DFT results

r²SCAN predicts that Eu$_2$AlH$_7$ (europium aluminum hydride) in C2/c has a closest Al–H contact distance of 1.71 angstrom and a closest Eu–H contact distance of 2.36 angstrom.
r2SCAN+U shifted to the HSE06 gap predicts that Mn$_2$Ge$_3$O$_8$ in C2/m has a direct absorption onset at α = 1 μm⁻¹ of 4.39 eV, a computed E$_{onset}$ − E$_g$ of 1.07 eV, a direct absorption onset at α = 10 μm⁻¹ of 5.86 eV, a direct optical absorption coefficient α at λ = 589 nm of 0.00 per μm and a maximum theoretical PV efficiency for a 0.5-micrometer-thick absorber (direct absorption only) of 0.1 %.